First-principles data

Compound & Symmetry & Case & Functional & Remark & Result \\
\hline
Na$_5$LiS$_6$ & Amm2 & +1.6% biaxial strain parallel to (010) & HSE06@PBE & - & computed energy gap 1.67 eV \\
NbW$_2$MoSe$_8$ & Pmm2 & uniaxial [001] strain of +3% & PBE+D3(BJ) & - & E$_{strain}$ 8.991 meV per atom; stress along the uniaxial loading direction (positive for tension) 4.780 GPa \\
WMoO$_6$ & - & 2D slab & rVV10 & doubtful & IP 8.34 eV \\
MgZnSe$_2$ & Cm & - & GGA-PBEsol & - & volume per atom 24.3 Å^3/atom \\